[DFT-PBEsol] rock-salt AgF (space group Fm-3m): mean magnitude of the group velocity on the Fermi surface = 2.144 10⁵ m/s, C11 = 86.85 GPa, C12 = 72.14 GPa, C44 = -6.99 GPa
[PBE+D3(BJ)] Cu2InGaO4 (space group P-3m1): volume = 13 Å3/atom
[DFT-PBEsol] Ta6SnGe (space group Pm-3), +1% biaxial strain in the (001) plane: volume = 18 Å3/atom
[DFT-PBE] CrCoF2Cl2 (space group Cmmm): average DOS within approximately ±0.2 eV of the Fermi level = 0.688 states/eV per atom, spin polarization near the Fermi level = 100 %
[DFT-PBE] HfVO4 (space group I-4m2) (remark: doubtful: it includes the strain energy of another functional's geometry): E_f = -2.9 eV/atom
[DFT-PBE] YScAlN3 (space group Imm2): hole eff. mass (directional harmonic avg.) = 0.383 mₑ
[MS2] Mg2PbSe2S (space group Cmc21) (remark: doubtful: it includes the strain energy of another functional's geometry): E_f = -1.0 eV/atom
[PET-OMat-S+D3(BJ) (machine-learned potential)] CuPt-ordered GaAlAs2 (space group R3m), +1.5% uniaxial strain along [0001] (remark: without LO-TO splitting): ω_max(Γ) = 357 cm-1
[PET-OMat-S (machine-learned potential)] CuAlAsCl (space group R3m), biaxial ε∥ = +1.2%, (0001) plane: volume = 23 Å3/atom
[MACE-MPA-0 (machine-learned potential)] Ru6AgNi (space group P-6m2): incompressibility = 269 GPa
[DFT-PBE] Sc5FeSb3 (space group P6_3/mcm) (remark: doubtful): average DOS within approximately ±0.4 eV of the Fermi level = 0.909 states/eV per atom
[DFT-r2SCAN] TaNbO5 (space group P2/m), biaxial ε∥ = +1%, (100) plane: unit cell dimension a = 6.175 angstrom, b lattice parameter = 3.825 angstrom, c-axis length = 7.414 angstrom, density = 6.710 g/cm³, mean nearest-neighbor separation = 1.960 angstrom, minimum first-shell distance around O = 1.920 angstrom
[DFT (LDA)] GeSSe (space group P1): E_f = -0.3 eV/atom
[DFT-r2SCAN] PtMnSi (space group F-43m) (remark: without LO-TO splitting): ω_max(Γ) = 249 cm-1
[PET-OMat-S (machine-learned potential)] TiTa2IrCo8 (space group Cm), biaxial ε∥ = -2%, (001) plane: volume = 12 Å3/atom
[DFT-PBE] Mo6Co6C (space group Fd-3m): total magnetic moment per atom = 0.1 μB per atom
[DFT-r2SCAN] tetragonal CsO2, biaxial ε∥ = -1%, (001) plane: min. optical phonon freq. at Γ (imag. as negative) = 143.8 cm-1
[DFT-PBEsol] wurtzite AlSb, +2.4% biaxial strain parallel to (0001), zero out-of-plane strain: min. optical phonon freq. at Γ (imag. as negative) = 46.71 cm-1
[DFT-PBEsol] V2GeO4F2 (space group Pnma): E_f = -2.3 eV/atom
[DFT (LDA)] InBPSb (space group Pmm2): average DOS within approximately ±0.2 eV of the Fermi level = 0.431 states/eV per atom, mean magnitude of the group velocity on the Fermi surface = 6.906 10⁵ m/s
[MACE-MPA-0 (machine-learned potential)] ZnBi2TiO6 (space group R3): volume = 13 Å3/atom
[DFT-r2SCAN] Ta2VTiSi4 (space group Pmm2), +4.5% shear deformation between [010] and [001]: mean nearest-neighbor separation = 2.555 angstrom, minimum first-shell distance around V = 2.509 angstrom, longest V–neighbour distance in the first coordination sphere = 3.061 angstrom
[GW (G₀W₀@LDA)] cubic Li2S: calculated bandgap energy = 5.1 eV
[rVV10] Al2NP (space group P-6m2): min. optical phonon freq. at Γ (imag. as negative) = -257.7 cm-1